| crystal | case | method | remark | result |
|---|---|---|---|---|
| clean (100)-oriented TiN surface | reaction SiMe3Cl → SiC3H9* + Cl* (SiMe3Cl = chlorotrimethylsilane), slab cell with a surface area of 1.16 nm² | r2SCAN+rVV10 | its electronic state is in doubt | net Bader charge of the reacting Ti atom at the TS 1.87 e; net Bader charge of the reacting N atom at the TS -1.81 e; net Bader charge of the reacting Si atom at the TS 2.76 e; net Bader charge of the reacting Cl atom at the TS -0.76 e |
| N-terminated rock-salt TaN(111) / MnP-type NiSi(010) junction | stack order bottom → top, 10:3 coincidence-lattice match, strained by at most 1.7%, twist angle 7° between consecutive crystals' close-packed rows | r2SCAN meta-GGA | an idealized interface | net QTAIM charge per unit area of the lower TaN -5.8 e/nm²; Q_Bader/A of the upper NiSi 5.8 e/nm² |